Sr8Bi4H2O (I4/mmm, #139) was studied in r2SCAN meta-GGA, where its magnetic moment equals 0.00 Bohr magnetons per atom.
Within r2SCAN meta-GGA, GdZn3N3 (P63/mmc, #194) is found to have a magnetic moment of 0.00 Bohr magnetons per atom.
K3Ta3O6(BO3)2 (P-62m, #189) was studied in r2SCAN meta-GGA, where its magnetic moment equals 0.00 Bohr magnetons per atom.
Sc3MgIn4 (I4/mmm, #139) was studied in r²SCAN+rVV10 (remark: the magnetic order is undecided), where its magnetic moment equals 0.12 Bohr magnetons per atom.
CuIn2AsS2 (I-4m2) was studied in r²SCAN+rVV10, where its magnetic moment equals 0.00 Bohr magnetons per atom.
Within r2SCAN meta-GGA, Nb2Te2Se (P21/m, #11) is found to have a magnetic moment of 0.00 Bohr magnetons per atom.
Ni2Mn3O8 (R-3m, #166) was studied in r²SCAN+U, where its magnetic moment equals 0.00 Bohr magnetons per atom.
Within r2SCAN meta-GGA, Mn(SeO3)2 (P21/c) is found to have a magnetic moment of 0.00 Bohr magnetons per atom.
Within r2SCAN meta-GGA, delafossite copper scandium oxide (R-3m, #166) is found to have a magnetic moment of 0.00 Bohr magnetons per atom.
Within r²SCANh, CuTaO3 (C2/m) is found to have a magnetic moment of 0.00 Bohr magnetons per atom.
Ca2VO4 (Fd-3m, #227) was studied in HSE06 hybrid DFT (remark: the magnetic order is undecided), where its magnetic moment equals 0.00 Bohr magnetons per atom.
Th4Si3S (I4/mmm) was studied in r²SCAN+rVV10, where its magnetic moment equals 0.00 Bohr magnetons per atom.
Within r2SCAN meta-GGA, Zr9Co7In14 (Fm-3m, #225) is found to have a magnetic moment of 0.09 Bohr magnetons per atom.
SrAl9ZrO15(BO3) (P63, #173) was studied in r2SCAN meta-GGA, where its magnetic moment equals 0.00 Bohr magnetons per atom.
Hg3BeS4 (I-42m) was studied in r²SCAN+rVV10, where its magnetic moment equals 0.00 Bohr magnetons per atom.
Within r²SCAN+U, CaCu2Sc2O6 (I4/mmm) is found to have a magnetic moment of 0.00 Bohr magnetons per atom.